When Hg₂Zn₃S₃Te₂ in No. 8 is calculated with HSE06, the mean separation ⟨d⟩ between sulfur and its 4 closest neighbors is 2.472 angstrom. When MgLaCuP₂ in No. 156 is calculated with MACE-MPA-0 (machine-learned potential), the elastic stiffness constant C44 is 35.99 GPa, the polycrystalline Poisson's ratio ν (Hill average) is 0.281, the speed of sound (longitudinal, polycrystalline) is 5.205 km/s, the transverse sound velocity vt of the polycrystalline aggregate is 2.875 km/s and the elastic-constant Debye temperature TD is 348.1 K. We ran HSE06 on Bi_{Si} in davemaoite (CaSiO₃) in No. 221 (site fraction 1/8) and found that its computed max. energy gap near EF is 3.548 eV, its computed energy separation between the highest filled and lowest empty states is 0.756 eV, its net spin magnetisation per cell is 1 Bohr magnetons and its largest local magnetic moment (spin contribution) is 0.361 Bohr magnetons. We ran r2SCAN+D3(BJ) on the (100) surface of Cs2ReFBr5 in I4mm (14.9 Å film) (remark: not the ground state) and found that its electron affinity (EA) is 4.38 eV. When a neutral Mg-on-In antisite in Mg3In in P63/mmc (24-atom cell, In-rich) is calculated with OFR2 (remark: doubtful: it includes the strain energy of another functional's geometry), the E_f is 0.58 eV. We ran PET-OMat-S (machine-learned potential) on Ta₃S₄ in No. 176 and found that its average volume per atom is 19.4 Å3/atom. When a V₈Pt(101) slab in No. 139 (11.4 Å thick) is calculated with r²SCAN, the DOS near EF (about ±0.2 eV) is 1.038 states/eV per atom. We ran r²SCAN on a Fe₂Pd₈Ag(100) slab in No. 12 (19.8 Å thick) and found that its computed energy gap is 0.00 eV. When Co_{Ru}⁰ (site 1 of 4) in Ru₇CoAl₈ in No. 65 (32-atom simulation cell, with respect to the elemental phases) is calculated with AM05 (remark: doubtful: it includes the strain energy of another functional's geometry), the E_f is 0.04 eV. We ran EAM (force field) on the (0001) surface of Mg3Zr2 in R-3m (12.9 Å film) and found that its surface energy per unit area is 1.79 J/m². We ran r²SCAN on O_{N} (site 1 of 3) in Mg₂TiSiN₄ in No. 31 (site fraction 1/16) and found that its net spin magnetisation per cell is 1 Bohr magnetons and its largest local magnetic moment (spin contribution) is 0.621 Bohr magnetons. When a Mg₂NiSi(101̄0) slab in No. 194 (7.1 Å thick) is calculated with r²SCAN, the electron work function is 3.51 eV. We ran GGA-PBEsol on V_{In}⁰ (next to 11 In and 1 Sr) in SrIn₈ in No. 139 (27-atom supercell) and found that its DOS near EF (about ±0.4 eV) is 0.450 states/eV per atom. We ran HSE06 on a CdSe(001) slab in No. 136 (8.6 Å thick) and found that its avg. NN distance rNN is 2.571 angstrom, its vertical distance between the film's topmost and bottommost nuclei is 6.913 angstrom and its minimum atomic pair distance r_min is 2.557 angstrom. When Pt₇Ge in No. 225 is calculated with vdW-DF-cx, the DOS near EF (about ±0.4 eV) is 0.967 states/eV per atom. When a RuCuAl₃(110) slab in No. 107 (6.6 Å thick) is calculated with LDA (remark: doubtful: it includes the strain energy of another functional's geometry), the surface energy per unit area is 1.70 J/m². When Sc substituting for In in rock-salt InSe in Fm-3m (1 in 16) is calculated with HSE06, the DOS near EF (about ±0.4 eV) is 0.370 states/eV per atom. When an Y₃PSb₂(100) slab in No. 139 (8.4 Å thick) is calculated with PET-OMAD-S (machine-learned potential), the surface energy per unit area is 1.13 J/m². When S_{Te} in Sn₃Te in No. 123 (site fraction 1/8) is calculated with HSE06, the substitution energy E_sub is -0.20 eV. We ran vdW-DF-cx on a BaCu₂P₂(100) slab in No. 129 (4.2 Å thick) and found that its electron work function is 2.95 eV. When the (110) surface of W4Mo3 in C2/m (4.3 Å film) is calculated with PET-OMAD-S (machine-learned potential), the surface energy per unit area is 3.43 J/m². When Ru₂PtNiAl₄ in No. 99 is calculated with r²SCAN, the ΔEf is -0.82 eV/atom. When Sb_{Se} in TlAuSe in No. 12 (site fraction 1/12) is calculated with PET-OMat-S (machine-learned potential) (remark: doubtful: it relaxed to a cell whose proportions differ from the given one's by over 8%), the substitution energy E_sub is 1.10 eV. When Mn₂FeAs in No. 216 is calculated with GGA-PBEsol, the a is 5.637 angstrom, the density ρ is 8.925 g/cm3, the avg. NN distance rNN is 2.441 angstrom and the mean separation ⟨d⟩ between iron and its 8 closest neighbors is 2.441 angstrom.